{"compound": "SnSiC₂", "space_group": "Pmm2, no. 25", "method": "DFT (PBEsol)", "volume [Å³/atom]": 14}
{"compound": "MgZnSe₂ (magnesium zinc selenide)", "space_group": "P3m1, no. 156", "system": "+4.5% strain applied along the [0001] axis", "method": "vdW-DF-C09", "electron effective mass [m_e]": 0.13}
{"compound": "intermetallic SrInSn₄", "space_group": "Immm, no. 71", "method": "MACE-MPA-0 (machine-learned potential)", "bulk modulus [GPa]": 34}
{"compound": "Lu2InGa2N5", "space_group": "I4mm", "method": "hybrid DFT (HSE06)", "onset of strong absorption (10 per μm) [eV]": 3.086, "reflectance at 589 nm [%]": 25.18, "refractive index at 589 nm": 3.012, "extinction coefficient at 589 nm": 0.074, "refractive index at 193 nm": 2.408, "extinction coefficient at 193 nm": 1.930}
{"compound": "CuInSi₂O₆", "space_group": "R3, no. 146", "method": "TM", "remark": "doubtful: it includes the strain energy of another functional's geometry", "formation energy [eV/atom]": -2.1}
{"compound": "intermetallic Sc₄IrAg₂Zn", "space_group": "R3̄m, no. 166", "system": "external pressure of 12 GPa", "method": "PET-MAD-S 1.6 (machine-learned potential)", "volume [Å³/atom]": 17}
{"compound": "Zn₃Al₂S₅Se", "space_group": "R3, no. 146", "system": "+3% (0001) biaxial strain", "method": "TASK", "onset of strong absorption (10 per μm) [eV]": 4.821, "reflectance at 589 nm [%]": 13.29, "refractive index at 589 nm": 2.147, "extinction coefficient at 589 nm": 0.000, "refractive index at 193 nm": 2.800, "extinction coefficient at 193 nm": 1.178}
{"compound": "C10H10Cl2HgN6O2", "space_group": "P-1", "system": "at 3 GPa", "method": "PET-OMAD-S+D3(BJ) (machine-learned potential)", "remark": "without LO-TO splitting", "highest zone-center phonon [cm-1]": 3307}
{"compound": "NbIr2Co", "space_group": "P4/mmm", "method": "PBEsol+SOC", "density of states within about 0.2 eV of the Fermi level [states/eV per atom]": 0.532}
{"compound": "Ba3SrFe2S9", "space_group": "P3m1", "method": "TM", "remark": "not the ground state", "magnetic moment [μB/atom]": 0.0}
{"compound": "PdPt5", "space_group": "C2/m", "system": "-1.5% uniaxial strain along [010]", "method": "DFT (r2SCAN)", "lattice constant a [Å]": 12.22, "lattice constant b [Å]": 2.738, "lattice constant c [Å]": 5.594, "density [g/cm³]": 19.71, "mean distance to the nearest neighbour [Å]": 2.738, "shortest distance from Pt to its first shell of neighbours [Å]": 2.738}
{"compound": "intermetallic CoPt₇", "space_group": "Fm3̄m, no. 225", "system": "AFM, alternating (001) planes", "method": "PBEsol+SOC", "remark": "doubtful", "magnetic moment [μB/atom]": 0.0}
{"compound": "HfZr₄C₄As", "space_group": "I4/mmm, no. 139", "method": "SevenNet-l3i5 (machine-learned potential)", "shear modulus (Hill average) [GPa]": 110.6, "Young's modulus (Hill average) [GPa]": 278.4, "elastic constant C11 [GPa]": 347.8, "elastic constant C12 [GPa]": 154.1, "elastic constant C13 [GPa]": 64.81, "elastic constant C33 [GPa]": 468.5}
{"compound": "BaCaPt", "space_group": "P4/nmm", "method": "DFT (r2SCAN)", "bulk modulus [GPa]": 36}
{"compound": "intermetallic TaAu₈", "space_group": "I4/mmm, no. 139", "method": "DFT-LDA", "calculated band gap [eV]": 0.0}
{"compound": "Ti₃NbSiC₂", "space_group": "Cmcm, no. 63", "method": "DFT (PBEsol)", "volume [Å³/atom]": 13}
{"compound": "Ba2FePtN", "space_group": "P4/mmm", "system": "at 4 GPa", "method": "hybrid DFT (HSE06)", "remark": "doubtful: differences from other cells or methods may come from unequal k-meshes, smearings or other settings", "largest spin moment on one atom [μB]": 2.629}
{"compound": "GeSiO₄", "space_group": "Cc, no. 9", "method": "DFT (PBEsol)", "formation energy [eV/atom]": -2.3}
{"compound": "intermetallic FePt₃Ni₈", "space_group": "P2/m, no. 10", "system": "-1.5% (100) biaxial strain", "method": "DFT (PBEsol)", "magnetic moment [μB/atom]": 0.7}
{"compound": "intermetallic RuAl₂", "space_group": "Fm3̄m, no. 225", "system": "with the lattice vectors of PtAl₂", "method": "MACE-MPA-0 (machine-learned potential)", "shear modulus (Hill average) [GPa]": 31.89, "Young's modulus (Hill average) [GPa]": 87.07, "elastic constant C11 [GPa]": 134.5, "elastic constant C12 [GPa]": 93.99, "elastic constant C44 [GPa]": 43.21, "Poisson's ratio (Hill average)": 0.365}
{"compound": "intermetallic CrV₃", "space_group": "P4/nmm, no. 129", "method": "SevenNet-l3i5 (machine-learned potential)", "lowest optical phonon at the zone centre (negative if imaginary) [cm⁻¹]": 83.12}
{"compound": "ZrIrSi", "space_group": "Pnma", "method": "WC", "remark": "doubtful: it includes the strain energy of another functional's geometry", "formation energy [eV/atom]": -1.2}
{"compound": "Pt3Ni4Cu", "space_group": "I4/mmm", "system": "at 5 GPa", "method": "rVV10", "magnetic moment [μB/atom]": 0.4}
{"compound": "Ag₂CdCu₃Ga₂S₈", "space_group": "P1, no. 1", "system": "external pressure of 8 GPa", "method": "DFT (r2SCAN)", "volume [Å³/atom]": 18}
{"compound": "stishovite (silicon(IV) oxide)", "method": "DFT (r2SCAN)", "formation energy [eV/atom]": -2.9, "observed": "formation enthalpy -874.4 kJ/mol (stishovite, 298 K)"}
{"compound": "BaTiPb₂O₆ (barium titanium lead oxide)", "space_group": "P4mm, no. 99", "method": "hybrid DFT (HSE06)", "lattice constant a [Å]": 3.973, "lattice constant c [Å]": 9.298, "density [g/cm³]": 7.869, "mean distance to the nearest neighbour [Å]": 2.105}
{"compound": "Zn₂AlNS₂", "space_group": "Cmc2₁, no. 36", "method": "SevenNet-0+D3(BJ) (machine-learned potential)", "formation energy [eV/atom]": -0.9}
{"compound": "intermetallic CuInSn", "space_group": "I4̄m2, no. 119", "method": "PET-OMAD-S (machine-learned potential)", "energy relative to the P42/mmc order [meV/atom]": -2.158}
{"compound": "Ti₂InGe (titanium indium germanide)", "space_group": "P4/mmm, no. 123", "method": "PET-OMat-S (machine-learned potential)", "volume [Å³/atom]": 18}
{"compound": "intermetallic Mo₂Al₃", "space_group": "I4/mmm, no. 139", "system": "external pressure of 6 GPa", "method": "LAK", "reflectance at 589 nm [%]": 55.52, "refractive index at 589 nm": 3.507, "extinction coefficient at 589 nm": 3.351, "refractive index at 193 nm": 2.267, "extinction coefficient at 193 nm": 2.765}
{"compound": "intermetallic Au₇AgCuSn₃", "space_group": "Imm2, no. 44", "system": "-1.2% strain applied along the [010] axis", "method": "DFT (PBEsol)", "density of states within about 0.4 eV of the Fermi level [states/eV per atom]": 0.312, "energy relative to the unstrained cell [meV/atom]": 0.469, "uniaxial stress, positive in tension [GPa]": -0.677}
{"compound": "Ca₂BiSbO₆", "space_group": "R3̄, no. 148", "method": "MS2", "remark": "doubtful: it includes the strain energy of another functional's geometry", "formation energy [eV/atom]": -2.2}